TiV2Se4 in C2/m / r²SCAN shifted to the HSE06 gap / refractive index at 589 nm (at 53° from a) 2.33 / refractive index at 589 nm (along b) 2.97 / refractive index at 589 nm (at 24° from c) 3.33